First-principles data

r²SCAN run on amorphous ternary oxide containing indium and zinc in a mole ratio of 1 to 1, O vacancy holding two H (charge +2) (remark: not checked against measurements; a learned potential made the glass; with the core hole its sign may differ; some sites aren't minima in HSE06; some sites include a lasting rearrangement of the glass) finished: scatter (1σ) of the initial-state O 1s binding-energy shift among 7 sites, each averaged over the non-hydroxyl O within 4 Å of the defect, relative to the same atoms without it = 0.07 eV
r²SCAN run on amorphous ternary oxide containing indium and gallium in a mole ratio of 2 to 1, O vacancy holding two H (charge +2) (remark: not checked against measurements; a learned potential made the glass; with the core hole its sign may differ; some sites include a lasting rearrangement of the glass) finished: scatter (1σ) of the initial-state O 1s binding-energy shift among 8 sites, each averaged over the non-hydroxyl O within 4 Å of the defect, relative to the same atoms without it = 0.03 eV